MnRhPtAl (F-43m) was studied in PBEsol, where its V/N equals 14 Å³/atom. Within PBEsol+D3(BJ), trigonal MgCd<sub>2</sub>Zn<sub>3</sub>S<sub>6</sub> (P3m1) is found to have a harmonic mean of the directional hole effective masses of 0.535 m0.